First-principles data

According to r2SCAN, AlB2-type VB2 (#191) has a resistivity times mean free path, ρλ (in the basal plane) of 7.955 10⁻¹⁶ Ω m² and a resistivity times mean free path, ρλ (along c) of 6.174 10⁻¹⁶ Ω m². According to PBEsol, bcc Ta (+0.75% biaxial strain in the (001) plane) has a resistivity times mean free path, ρλ (in the basal plane) of 4.218 10⁻¹⁶ Ω m², a resistivity times mean free path, ρλ (along c) of 4.049 10⁻¹⁶ Ω m², an energy relative to the unstrained cell of 1.597 meV/atom and a mean in-plane stress, positive in tension of 1.793 GPa. According to PBEsol, rock-salt ScS (+3% biaxial strain in the (111) plane) has a resistivity times mean free path, ρλ (in the basal plane) of 9.059 10⁻¹⁶ Ω m², a resistivity times mean free path, ρλ (along c) of 8.909 10⁻¹⁶ Ω m², an energy relative to the unstrained cell of 14.55 meV/atom and a mean in-plane stress, positive in tension of 4.411 GPa. According to PBE, Ag (Fm-3m) (+0.75% biaxial strain in the (001) plane) has a resistivity times mean free path, ρλ (in the basal plane) of 8.674 10⁻¹⁶ Ω m², a resistivity times mean free path, ρλ (along c) of 8.725 10⁻¹⁶ Ω m², an energy relative to the unstrained cell of 0.435 meV/atom and a mean in-plane stress, positive in tension of 0.579 GPa. According to r2SCAN, alpha-Hf has a resistivity times mean free path, ρλ (in the basal plane) of 15.17 10⁻¹⁶ Ω m² and a resistivity times mean free path, ρλ (along c) of 12.23 10⁻¹⁶ Ω m². At the LDA level, Pt2Cu (#164) shows a resistivity times mean free path, ρλ (in the basal plane) of 4.859 10⁻¹⁶ Ω m² and a resistivity times mean free path, ρλ (along c) of 7.053 10⁻¹⁶ Ω m². At the optB86b-vdW level, HfWN2 (P-6m2) shows a resistivity times mean free path, ρλ (in the basal plane) of 31.78 10⁻¹⁶ Ω m² and a resistivity times mean free path, ρλ (along c) of 165.9 10⁻¹⁶ Ω m². According to r2SCAN, ordered W0.5Mo0.5N (#187) has a resistivity times mean free path, ρλ (in the basal plane) of 6.045 10⁻¹⁶ Ω m² and a resistivity times mean free path, ρλ (along c) of 4.875 10⁻¹⁶ Ω m². According to PBEsol, ordered TaGe0.5Si1.5 (#99) has a resistivity times mean free path, ρλ (in the basal plane) of 12.01 10⁻¹⁶ Ω m², a resistivity times mean free path, ρλ (along c) of 16.51 10⁻¹⁶ Ω m², a Poisson's ratio (Hill average) of 0.196, a longitudinal speed of sound in a polycrystal of 6.184 km/s, a transverse speed of sound in a polycrystal of 3.803 km/s and an elastic Debye temperature of 509.3 K. At the PBEsol level, Hf2VCN2 (P3m1) shows a resistivity times mean free path, ρλ (in the basal plane) of 9.683 10⁻¹⁶ Ω m², a resistivity times mean free path, ρλ (along c) of 18.99 10⁻¹⁶ Ω m², a Poisson's ratio (Hill average) of 0.228, a longitudinal speed of sound in a polycrystal of 6.608 km/s, a transverse speed of sound in a polycrystal of 3.923 km/s and an elastic Debye temperature of 587.4 K. At the PBEsol level, TiAu (#129) (on the lattice of TiCu) shows a resistivity times mean free path, ρλ (in the basal plane) of 9.886 10⁻¹⁶ Ω m² and a resistivity times mean free path, ρλ (along c) of 21.27 10⁻¹⁶ Ω m². According to r2SCAN, Sc2C (#166) (on the lattice of Y2C) has a resistivity times mean free path, ρλ (in the basal plane) of 12.19 10⁻¹⁶ Ω m² and a resistivity times mean free path, ρλ (along c) of 97.92 10⁻¹⁶ Ω m². At the r2SCAN level, RuMo (#164) (on the lattice of RuIr) shows a resistivity times mean free path, ρλ (in the basal plane) of 5.125 10⁻¹⁶ Ω m² and a resistivity times mean free path, ρλ (along c) of 9.594 10⁻¹⁶ Ω m². At the PBEsol level, La2C (#166) shows a resistivity times mean free path, ρλ (in the basal plane) of 14.68 10⁻¹⁶ Ω m² and a resistivity times mean free path, ρλ (along c) of 34.78 10⁻¹⁶ Ω m². At the PBEsol level, Mo (Im-3m) (+1% uniaxial strain along [111]) shows a resistivity times mean free path, ρλ (in the basal plane) of 5.955 10⁻¹⁶ Ω m², a resistivity times mean free path, ρλ (along c) of 5.901 10⁻¹⁶ Ω m², an energy relative to the unstrained cell of 1.489 meV/atom and a uniaxial stress, positive in tension of 2.839 GPa. According to PBEsol, rock-salt TiC (Fm-3m) (+0.8% biaxial strain in the (001) plane) has a resistivity times mean free path, ρλ (in the basal plane) of 23.32 10⁻¹⁶ Ω m², a resistivity times mean free path, ρλ (along c) of 23.99 10⁻¹⁶ Ω m², an energy relative to the unstrained cell of 2.337 meV/atom and a mean in-plane stress, positive in tension of 4.707 GPa.